Computed values

o-HfO2 (space group Pca21, No. 29), interstitial O neighboring a Si atom occupying a Hf lattice site, charge +2, at a 3-fold site of O, C1 symmetry, local vibrational mode: the 3rd highest of 4 by DFT-r2SCAN -> share of the mode's kinetic energy (on an O 1.49 Å from the defect's O) 0.02
zircon-type HfSiO4, O vacancy neighboring a N atom occupying an O lattice site, charge +3, C1 symmetry, local vibrational mode: the highest of 2, an asymmetric O-N-Si stretch, in a phonon gap by DFT-r2SCAN -> share of the mode's kinetic energy (on an O 1.57 Å from the defect's N) 0.48, share of the mode's kinetic energy (on the defect's N) 0.29, share of the mode's kinetic energy (on a Si 1.81 Å from the defect's N) 0.07, share of the mode's kinetic energy (on a nearby Si) 0.07, angle of the motion from the c axis (for the defect's N) 39 degrees
zinc-blende GaP (space group F-43m, No. 216), Si atom occupying a Ga lattice site neighboring an O atom occupying a P lattice site, charge 0, Cs symmetry, local vibrational mode: the 4th highest of 6, in a phonon gap by DFT-r2SCAN -> share of the mode's kinetic energy (on a P 2.38 Å from the defect's Si) 0.31, share of the mode's kinetic energy (on the defect's O) 0.21, share of the mode's kinetic energy (on a P 2.27 Å from the defect's Si, the higher in share of 2 such) 0.07, share of the mode's kinetic energy (on a P 2.27 Å from the defect's Si, the lower in share of 2 such) 0.07, share of the mode's kinetic energy (on the defect's Si) 0.06, share of the mode's kinetic energy (on a Ga 1.97 Å from the defect's O) 0.03
molybdenite (MoS2) (space group P63/mmc, No. 194), H in an interstitial position neighboring a Cl atom occupying a S lattice site, 2H polytype, at the measured lattice, charge -1, Cs symmetry, local vibrational mode: the 4th highest of 4, mostly of atoms other than the defect's H, in a phonon gap by DFT-r2SCAN -> share of the mode's kinetic energy (on a Cl 2.08 Å from the defect's H) 0.61, share of the mode's kinetic energy (on a nearby Mo) 0.09, share of the mode's kinetic energy (on a Mo 1.79 Å from the defect's H) 0.02
diamond (C), interstitial C neighboring interstitial C, charge -1, C1 symmetry, local vibrational mode: the 6th highest of 9 found about its light atoms by DFT-r2SCAN -> share of the mode's kinetic energy (on a C 1.43 Å from the defect's C) 0.14, share of the mode's kinetic energy (on the defect's C with the longer distance to its nearest C) 0.12, share of the mode's kinetic energy (on a C 1.42 Å from the defect's C) 0.04, share of the mode's kinetic energy (on a nearby C) 0.04
4H-SiC, Ti atom occupying a Si lattice site neighboring a Mg atom occupying a Si lattice site, 4H polytype, charge -2, C1 symmetry, local vibrational mode: the 4th highest of 5, mostly of atoms other than the defect's Mg, in a phonon gap by DFT-r2SCAN -> share of the mode's kinetic energy (on a C 2.08 Å from the defect's Mg) 0.29, share of the mode's kinetic energy (on a C 2.09 Å from the defect's Mg) 0.16, share of the mode's kinetic energy (on a nearby C, the higher in share of 2 such) 0.07, share of the mode's kinetic energy (on a nearby C, the lower in share of 2 such) 0.06, share of the mode's kinetic energy (on the defect's Mg) 0.06, share of the mode's kinetic energy (on a C 2.07 Å from the defect's Mg) 0.04
wurtzite ZnO (space group P63mc), N on O's site next to interstitial Li, charge 0, Cs symmetry, local vibrational mode: the 3rd highest of 6, mainly a stretch of Zn-N by DFT-r2SCAN (remark: may lie within the host's longitudinal optical band) -> share of the mode's kinetic energy (on the defect's N) 0.77, share of the mode's kinetic energy (on a Zn 1.95 Å from the defect's N) 0.03, angle of the motion from the c axis (for the defect's N) 15 degrees
hexagonal La2O3 (space group P-3m1, No. 164), H in an interstitial position neighboring a Zr atom occupying a La lattice site, charge 0, C1 but nearly Cs symmetry, local vibrational mode: the 2nd highest of 5 by DFT-r2SCAN (remark: the structure may be metastable in r2SCAN) -> share of the mode's kinetic energy (on the defect's H) 0.94, angle of the motion from the c axis (for the defect's H) 87 degrees
wurtzite GaN (space group P63mc), Sc on Ga's site next to interstitial Be, charge +2, Cs symmetry, local vibrational mode: the 3rd highest of 7, mostly of atoms other than the defect's Be, in a phonon gap by DFT-r2SCAN -> share of the mode's kinetic energy (on an N 1.67 Å from the defect's Be) 0.34, share of the mode's kinetic energy (on an N 1.63 Å from the defect's Be) 0.32, share of the mode's kinetic energy (on an N 1.68 Å from the defect's Be) 0.07
cubic Y2O3 (space group Ia-3, No. 206), Si atom occupying an Y lattice site neighboring a Ge atom occupying an Y lattice site, charge 0, C1 symmetry, local vibrational mode: the 4th highest of 4, mainly a stretch of O-Si by DFT-r2SCAN -> share of the mode's kinetic energy (on an O 1.69 Å from the defect's Si, the higher in share of 2 such) 0.52, share of the mode's kinetic energy (on the defect's Si) 0.20, share of the mode's kinetic energy (on an O 1.65 Å from the defect's Si) 0.13, share of the mode's kinetic energy (on an O 1.69 Å from the defect's Si, the lower in share of 2 such) 0.07, share of the mode's kinetic energy (on an O 1.68 Å from the defect's Si) 0.03
romarchite (SnO), H in an interstitial position neighboring H in an interstitial position, charge +2, C1 symmetry, local vibrational mode: the 3rd highest of 6, a bend or wag of H across its bond to O by DFT-r2SCAN (remark: the structure may be metastable in r2SCAN) -> share of the mode's kinetic energy (on the defect's H with the longer distance to its nearest O) 0.98, angle of the motion from the c axis (for the defect's H with the longer distance to its nearest O) 88 degrees
HfZrO4 (space group Pc), La on Zr's site next to interstitial H, polar orthorhombic phase, Hf and Zr in alternate (001) planes, charge -2, C1 symmetry, local vibrational mode: the 3rd highest of 3 by DFT-r2SCAN -> share of the mode's kinetic energy (on the defect's H) 0.93, share of the mode's kinetic energy (on an O 2.21 Å from the defect's H) 0.03